compound  space group  theory  calculated VBM–CBM gap [eV]
Ba$_{11}$W$_4$O$_{23}$  P1  r²SCAN  3.58
VO$_2$F  Cc  HSE  2.92
Ba2CeZnS5  Cmc21  HSE  1.87
Cu2Te2Se  P-1  HSE  0.00